First-principles data

Calculations on MoPdPt<sub>6</sub> [P4/mmm] with DFT (r2SCAN) yield a density of states N(E) averaged over approximately E<sub>F</sub> ± 0.4 eV of 0.928 states/eV per atom.